Task: estimate the PBE0 result for InScN2 (P3m1, no. 156).
Answer: theoretical electronic band gap 3.2 eV

Task: estimate the PBE0@PBE result for Li4TaBiNb2O12 (R3, no. 146) (+3% strain along [0001], no Poisson relaxation).
Answer: theoretical electronic band gap 4.0 eV

Q: What does r2SCANh give for sodium bifluoride (NaHF2) (R-3m, no. 166)?
A: The theoretical electronic band gap is 8.8 eV.

Task: estimate the LDA result for Mg2CrSeO8 (Amm2, no. 38) (constrained to the Mg2CrMoO8 lattice).
Answer: theoretical electronic band gap 2.6 eV

Q: What does PBEsol0 give for GaAl2Sb3 (P3m1, no. 156)?
A: The theoretical electronic band gap is 1.5 eV.

Task: estimate the PW91 result for a sheet of InTe (+2% biaxial strain in its plane).
Answer: theoretical electronic band gap 1.0 eV

Q: What does GW (G0W0@PBEsol) give for layered lithium cobalt oxide?
A: The theoretical electronic band gap is 1.8 eV.

Task: estimate the LDA result for InAlO3 (R-3c, no. 167).
Answer: theoretical electronic band gap 2.2 eV

Q: What does LAK give for KBiO2 (R-3m, no. 166)?
A: The theoretical electronic band gap is 1.4 eV.

Task: estimate the r2SCAN result for LaMnRuSi2 (I-4m2, no. 119).
Answer: theoretical electronic band gap 0.0 eV

Experiment gives unstrained ZnS (2H, P63mc) a band gap of 3.91 eV (2 K, gap at Gamma).
Q: What does GW (G0W0@PBE) give for wurtzite zinc sulfide (P63mc, no. 186) ((0001) biaxial strain, ε_∥ = -1.5%, ε_⊥ = 0)?
A: The theoretical electronic band gap is 3.3 eV.

Q: What does HSE06 give for strontium zirconate (SrZrO3) (Imma, no. 74)?
A: The theoretical electronic band gap is 5.2 eV.

Q: What does PBE0+D3(BJ)-ATM give for ZnCdGaSc3O8 (R3m)?
A: The theoretical electronic band gap is 5.1 eV.

Q: What does HSE06@PBE give for Li2TaNbS6 (R3, no. 146) (biaxial ε_∥ = -2%, (0001) plane)?
A: The theoretical electronic band gap is 1.7 eV.

Task: estimate the PBE0@PBE result for Ba2HfS4 (I4/mmm).
Answer: theoretical electronic band gap 2.5 eV

Q: What does LDA (VWN) give for PtCuAl (P3m1, no. 156)?
A: The theoretical electronic band gap is 0.0 eV.

Q: What does HSE06@PBE give for AlBP2 (P3m1, no. 156) (biaxial ε_∥ = -1%, (0001) plane)?
A: The theoretical electronic band gap is 1.2 eV.

Experimentally, GaN (F-43m) has a band gap of 3.3 eV (zincblende, 0 K, direct).
Q: What does GW (G0W0@PBE) give for zinc-blende gallium nitride?
A: The theoretical electronic band gap is 2.4 eV.

Task: estimate the HSE06@PBE result for GaInAl2N4 (P4/mmm, no. 123).
Answer: theoretical electronic band gap 2.4 eV

Measurements on GeS2 (phase not stated) find a band gap of 3.4 eV.
Q: What does PBEsol give for germanium disulfide (GeS2) (P42/nmc, no. 137)?
A: The theoretical electronic band gap is 1.0 eV.

Q: What does PBE give for LiErSe2 (R-3m, no. 166)?
A: The theoretical electronic band gap is 0.0 eV.

Q: What does PBE give for MgSc2C2 (P-6m2, no. 187) ((0001) biaxial strain, ε_∥ = +1%, ε_⊥ = 0) (remark: doubtful: the gap is so narrow that the bands may be crossed or inverted)?
A: The theoretical electronic band gap is 0.1 eV.

Task: estimate the SCAN result for Cd3SeTe2 (P3m1, no. 156).
Answer: theoretical electronic band gap 0.7 eV

In experiments on SnO2 (phase not stated), the band gap is 3.5 eV (approximate value, undoped n-type).
Q: What does GW (G0W0@PBE) give for anatase-type SnO2 (I41/amd)?
A: The theoretical electronic band gap is 2.7 eV.